Calculated properties

Rb2K3TlBr6 (space group C2/m)
functional: r²SCAN+rVV10
average Bader volume of Rb: 29.0 Å³
average Bader volume of K: 22.1 Å³
average Bader volume of Tl: 34.3 Å³
average Bader volume of Br: 46.8 Å³

Ca6N3Br2F (space group P-3m1)
functional: r2SCAN
average Bader volume of Ca: 13.2 Å³
average Bader volume of N: 21.0 Å³
average Bader volume of Br: 32.2 Å³
average Bader volume of F: 16.7 Å³